Calculated properties

## CaRh2 (space group Fd-3m), at 7.5 GPa
WC results
electronic DOS in a window of about ±0.2 eV centered on the Fermi energy: 1.012 states/eV per atom

## PtSn (space group #194), using the AuSn cell parameters
PBEsol results
average nearest-neighbor distance ⟨dNN⟩: 2.815 angstrom
average distance from the Pt site to its 8 nearest neighbors: 2.838 angstrom